{"compound": "orthorhombic francium lanthanum fluoride (FrLaF4)", "space_group": "Pnma", "method": "HSE06", "calculated E_gap [eV]": 8.2}
{"compound": "monoclinic lead zirconium titanium oxide (Pb3Zr2TiO12)", "space_group": "P2/c", "method": "r2SCAN+rVV10", "modulus of rigidity (G) [GPa]": 57, "Young modulus [GPa]": 150}
{"compound": "tetragonal tantalum sulfide (Ta5S)", "space_group": "P4/nmm", "system": "(001)-oriented surface", "method": "r2SCAN+rVV10", "surface energy [J m-2]": 0.3}
{"compound": "trigonal bismuth iridium oxide (BiIr2O6)", "space_group": "P-31m", "method": "r2SCAN", "modulus of rigidity (G) [GPa]": 59, "Young modulus [GPa]": 156}